## aqueous cleavage of the Si-Si bond of SiF2-Si on an edge of a ten-atom cage cut from silicon and capped with H, as on a (100) face (a cluster model of silicon) by acid hydrolysis with H3O⁺, 3 further explicit waters, etchant at 1 mol/L, a second alternative to the lowest path found, direct path with no adduct
PBE0-D3(BJ)/SMD//B3LYP-D4 results
remark: this method missed its lab check; probably too high, as the hydronium must stay beside the bond
Gibbs free energy of activation ΔG‡ at 25 °C for the greatest climb from the reactants or any previously reached minimum: 137.8 kJ mol⁻¹

## aqueous oxidation of the Si-Ge bond of Si(OH)2-Ge on an edge of a ten-atom cage cut from silicon and capped with H, as on a (100) face, with Si elsewhere (a cluster model of SiGe) by H2O2, with 3 extra water molecules treated explicitly, 1 mol L⁻¹ etchant, oxidation via a multistep mechanism
PBE0-D3(BJ)/SMD//B3LYP-D4 results
remark: this method missed its lab check; ωB97M-V's barriers for Ge and SiGe are far above those from measured etch rates
Gibbs free energy of activation ΔG‡ at 25 °C for the greatest climb from the reactants or any previously reached minimum: 68.0 kJ mol⁻¹
base-10 logarithm of the per-bond Eyring rate in s⁻¹ at 25 °C and an etchant concentration of 1 mol L⁻¹: 0.9

## the aqueous cleavage of the Si-Si bond of SiF3-SiH2F (a cluster model of silicon) by HF, 3 further explicit waters, etchant at 1 mol/L, an alternative to the lowest path found, associative path
LC-ωPBE-D3(BJ)/SMD//B3LYP-D4 results
remark: this method missed its lab check
Gibbs free energy of activation ΔG‡ at 25 °C for the greatest climb from the reactants or any previously reached minimum: 121.1 kJ mol⁻¹

## aqueous-phase scission of the silicon–germanium bond in Si(GeH₃)(OH)₂-GeH₃ (a molecular model for SiGe) by the OH⁻ ion, microsolvated with 1 extra H2O, 1 mol·L⁻¹ etchant, associative (via adduct)
ωB97M-V/C-PCM//B3LYP-D4 results
remark: this method missed its lab check; with so few waters the barrier may be far off; ωB97M-V's barriers for Ge and SiGe are far above those from measured etch rates
Gibbs free energy of activation ΔG‡ at 25 °C for the greatest climb from the reactants or any previously reached minimum: 50.7 kJ mol⁻¹
base-10 logarithm of the per-bond Eyring rate in s⁻¹ at 25 °C and an etchant concentration of 1 mol L⁻¹: 3.9

## aqueous cleavage of the Ge-Ge bond of Ge(OGeH3)(GeH3)2-GeH3 (a cluster model of germanium under its native oxide) by water, associative mechanism, in pure water, 3 extra water molecules treated explicitly
PBE0-D3(BJ)/SMD//B3LYP-D4 results
remark: this method missed its lab check; ωB97M-V's barriers for Ge and SiGe are far above those from measured etch rates
Gibbs free energy of activation ΔG‡ at 25 °C for the greatest climb from the reactants or any previously reached minimum: 139.0 kJ mol⁻¹
lg(k/s⁻¹) per bond from Eyring theory in pure H2O at 25 °C: -11.6

## Si-Si bond cleavage in SiH(SiH₃)₂-SiH₃ (a cluster model of silicon) by HF in aqueous solution, no added explicit water, 1 mol L⁻¹ etchant, direct reaction path bypassing any adduct
LC-ωPBE-D3(BJ)/SMD//B3LYP-D4 results
remark: this method missed its lab check
Gibbs free energy of activation ΔG‡ at 25 °C for the greatest climb from the reactants or any previously reached minimum: 192.4 kJ mol⁻¹
base-10 logarithm of the per-bond Eyring rate in s⁻¹ at 25 °C and an etchant concentration of 1 mol L⁻¹: -20.9

## aqueous-phase oxidation of SiH₃-H at the Si-H bond by the ClO⁻ anion, with 3 extra water molecules treated explicitly, 1 mol L⁻¹ etchant, oxidation via a multistep mechanism
PBE0-D3(BJ)/SMD//B3LYP-D4 results
remark: this method missed its lab check; only the oxidant's O transfer was searched, and its Cl transfer may be much faster
Gibbs free energy of activation ΔG‡ at 25 °C for the greatest climb from the reactants or any previously reached minimum: 75.2 kJ mol⁻¹
base-10 logarithm of the per-bond Eyring rate in s⁻¹ at 25 °C and an etchant concentration of 1 mol L⁻¹: -0.4

## aqueous cleavage of the Si-O bond of Si(CH3)2-O in the ring Si(CH3)2O(SiH2O) (a cluster model of a low-k organosilicate) by water (helped by H3PO4), 3 additional explicit water molecules, 1 M etchant, associative mechanism
r2SCAN-D4/SMD//B3LYP-D4 results
remark: this method missed its lab check
Gibbs free energy of activation ΔG‡ at 25 °C for the greatest climb from the reactants or any previously reached minimum: 40.7 kJ mol⁻¹
base-10 logarithm of the per-bond Eyring rate in s⁻¹ at 25 °C and an etchant concentration of 1 mol L⁻¹: 5.7

## Si-Si back-bond oxidation of corner Si(OH)-Si on an H-saturated Si10 cluster mimicking a (111) silicon face, by H₂O₂ and HF in water, +3 explicit H2O, [etchant] = 1 mol/L, preassociated, alternative to the lowest path, stepwise oxidation
ωB97M-V/SMD//B3LYP-D4 results
remark: this method missed its lab check
Gibbs free energy of activation ΔG‡ at 25 °C for the greatest climb from the reactants or any previously reached minimum: 109.4 kJ mol⁻¹

## cleavage by F⁻ with NH₄⁺ of the Si–N bond of Si(OSiH₃)₂(NH₂)–NHSiH₃, a silicon oxynitride cluster, in aqueous medium, 3 more waters included explicitly, 1 mol dm⁻³ etchant with its components already associated, proceeds associatively
r2SCAN-D4/SMD//B3LYP-D4 results
remark: this method missed its lab check; ωB97M-V's Si-N barriers are far below those from measured etch rates
Gibbs free energy of activation ΔG‡ at 25 °C for the greatest climb from the reactants or any previously reached minimum: 38.9 kJ mol⁻¹
log₁₀(k_TST/s⁻¹) per bond (25 °C, [preassociated etchant] = 1 M): 6.0

## aqueous-phase attack of the H₂F₃⁻ ion that cleaves the Si–N bond of SiF₃-NHSiH₃ (a cluster representing silicon nitride), 3 additional explicit water molecules, 1 M etchant, associative mechanism, second alternative to the lowest pathway found
ωB97M-V/C-PCM//B3LYP-D4 results
remark: this method missed its lab check; rough, as a constrained structure stands in for a saddle; ωB97M-V's Si-N barriers are far below those from measured etch rates
Gibbs free energy of activation ΔG‡ at 25 °C for the greatest climb from the reactants or any previously reached minimum: 36.9 kJ mol⁻¹

## wet etching of the Si-O bond of SiF₃-OAl(OH)₃⁻ by H₃PO₄ (cluster model of a silicate of Al), 3 additional explicit water molecules, 1 M etchant, associative mechanism
LC-ωPBE-D3(BJ)/SMD//B3LYP-D4 results
remark: this method missed its lab check; the metal has fewer neighbors than in many solids, so may react far more easily than its film; the metal may hold too few waters; forms with a further bridge, which can be much lower, were left out
Gibbs free energy of activation ΔG‡ at 25 °C for the greatest climb from the reactants or any previously reached minimum: 38.0 kJ mol⁻¹
base-10 logarithm of the per-bond Eyring rate in s⁻¹ at 25 °C and an etchant concentration of 1 mol L⁻¹: 6.1